TiTa2Fe8Al (space group R3m) was studied in DFT-r2SCAN, where its shear modulus of elasticity equals 105 GPa and its Young's modulus (Y) equals 261 GPa.
Within DFT-r2SCAN, UFeGa5 (space group P4/mmm) is found to have a shear modulus of elasticity of 65 GPa and a Young's modulus (Y) of 159 GPa.
Within r²SCAN+rVV10, Ca2Bi2Te5 (space group P-3m1) is found to have a shear modulus of elasticity of 20 GPa and a Young's modulus (Y) of 51 GPa.
Within DFT-r2SCAN, AgCu2PSe4 (space group I-42m) is found to have a shear modulus of elasticity of 20 GPa and a Young's modulus (Y) of 54 GPa.
Within DFT-r2SCAN, V2Re (space group P-3m1) is found to have a shear modulus of elasticity of 107 GPa and a Young's modulus (Y) of 283 GPa.
Within r²SCAN+rVV10, Sr8HgBi5 (space group I-4) is found to have a shear modulus of elasticity of 14 GPa and a Young's modulus (Y) of 37 GPa.
Within r²SCAN+U, GaF3 (space group R-3c) is found to have a shear modulus of elasticity of 51 GPa and a Young's modulus (Y) of 109 GPa.
Within DFT-r2SCAN, Ca3Ag2Ga9 (space group Pmmn) is found to have a shear modulus of elasticity of 40 GPa and a Young's modulus (Y) of 99 GPa.
TaGe (space group P213) was studied in DFT-r2SCAN, where its shear modulus of elasticity equals 99 GPa and its Young's modulus (Y) equals 252 GPa.
Mg3MnO4 (space group R-3m) was studied in r²SCAN+U, where its shear modulus of elasticity equals 112 GPa and its Young's modulus (Y) equals 273 GPa.
Sc2TiIr5B2 (space group P4/mbm) was studied in DFT-r2SCAN, where its shear modulus of elasticity equals 134 GPa and its Young's modulus (Y) equals 341 GPa.
ScTiP (space group P4/nmm) was studied in DFT-r2SCAN, where its shear modulus of elasticity equals 80 GPa and its Young's modulus (Y) equals 198 GPa.
Within r²SCAN+U+rVV10, CoMoTeO6 (space group P21212) is found to have a shear modulus of elasticity of 36 GPa and a Young's modulus (Y) of 92 GPa.
Within r²SCAN+rVV10, Ag3InF7 (space group C2/c) is found to have a shear modulus of elasticity of 9 GPa and a Young's modulus (Y) of 26 GPa.
Within r²SCAN+rVV10, Ti6Ge5 (space group Ibam) is found to have a shear modulus of elasticity of 95 GPa and a Young's modulus (Y) of 234 GPa.
Within DFT-r2SCAN, hydrophilite (CaCl2) is found to have a shear modulus of elasticity of 14 GPa and a Young's modulus (Y) of 34 GPa.
Zr8O2N3 (space group C2/m) was studied in DFT-r2SCAN, where its shear modulus of elasticity equals 109 GPa and its Young's modulus (Y) equals 273 GPa.
Within r²SCAN+U, Na2MnGeO4 (space group Pc) is found to have a shear modulus of elasticity of 26 GPa and a Young's modulus (Y) of 70 GPa.
Within DFT-r2SCAN, SmCu2Ga2 (space group P4/nmm) is found to have a shear modulus of elasticity of 44 GPa and a Young's modulus (Y) of 116 GPa.
Ag2CrF8 (space group P-1) was studied in DFT-r2SCAN, where its shear modulus of elasticity equals 19 GPa and its Young's modulus (Y) equals 51 GPa.
Within DFT-r2SCAN, ScTi5N4 (space group C2/m) is found to have a shear modulus of elasticity of 134 GPa and a Young's modulus (Y) of 330 GPa.
Pd7Au (space group Fm-3m) was studied in DFT-r2SCAN, where its shear modulus of elasticity equals 54 GPa and its Young's modulus (Y) equals 146 GPa.
Within DFT-r2SCAN, Mg3Ni2Ga (space group Fd-3m) is found to have a shear modulus of elasticity of 57 GPa and a Young's modulus (Y) of 140 GPa.
Sr3Cu2Ge3 (space group Pnma) was studied in DFT-r2SCAN, where its shear modulus of elasticity equals 30 GPa and its Young's modulus (Y) equals 74 GPa.
beta-As2Te3 (space group R-3m) was studied in r²SCAN+D4, where its shear modulus of elasticity equals 21 GPa and its Young's modulus (Y) equals 51 GPa.
Y3RhGa3 (space group Cmcm) was studied in DFT-r2SCAN, where its shear modulus of elasticity equals 36 GPa and its Young's modulus (Y) equals 95 GPa.
Within DFT-r2SCAN, Mn15Ni16Sn (space group Fm-3m) is found to have a shear modulus of elasticity of 41 GPa and a Young's modulus (Y) of 112 GPa.
Within DFT-PBEsol, Ta2V3Si (space group P63/mmc) is found to have a shear modulus of elasticity of 80 GPa and a Young's modulus (Y) of 214 GPa.
Bi3IrO7 (space group Cmcm) was studied in DFT-r2SCAN, where its shear modulus of elasticity equals 66 GPa and its Young's modulus (Y) equals 174 GPa.
SmCu2Si2 (space group I4/mmm) was studied in DFT-r2SCAN, where its shear modulus of elasticity equals 81 GPa and its Young's modulus (Y) equals 199 GPa.
LuMn2Ge2 (space group I4/mmm) was studied in DFT-r2SCAN, where its shear modulus of elasticity equals 53 GPa and its Young's modulus (Y) equals 130 GPa.
V6MnGa (space group R-3m) was studied in DFT-r2SCAN, where its shear modulus of elasticity equals 55 GPa and its Young's modulus (Y) equals 143 GPa.